Calculated properties

InAlO3 (R3c) (-2% biaxial strain in the (10-10) plane) was studied in PBEsol (remark: without LO-TO splitting), where its ω_max(Γ) equals 705 cm-1.
Ru₃V₅ (P4/mmm, No. 123) (+2.25% biaxial strain in the (001) plane, other dimensions held) was studied in PBEsol, where its calculated bandgap equals 0.0 eV.
Within rMS-RPBEl, Nb3TiC2Ge2 (P3m1) is found to have a volume per atom of 14 Å3/atom.
Within r2SCAN, Be8HfTi3 (Fmmm) is found to have a density of states within about 0.4 eV of the Fermi energy of 0.567 states/eV per atom.